Calculated properties

surface of amorphous InGaZnO4, initially clean, on which O atoms at an areal density of 6.0 nm⁻² have each been replaced with 2 F, 1.16 nm² slab cell / r²SCAN+rVV10 (remark: from a provisional projection; one patch of a glass that a learned potential made) / average In-O back-bond ICOHP before surface modification (bonds that stay intact, surface In that receives 1 added F) -4.28 eV / bond-averaged ICOHP for intact back bonds from surface In with 1 added F to neighboring O, after modification -4.43 eV
HCl-dosed hydroxylated m-HfO2(001), 7.6 bridging OH/nm² before dosing and 5.7 HCl/nm² adsorbed, 1.05 nm² slab cell / r²SCAN+rVV10 (remark: a rebuilt layer, which a real surface needn't reach; from a provisional projection) / average Hf-O back-bond ICOHP before surface modification (bonds that stay intact, surface Hf that receives 1 added Cl) -4.84 eV / bond-averaged ICOHP for intact back bonds from surface Hf with 1 added Cl to neighboring O, after modification -4.63 eV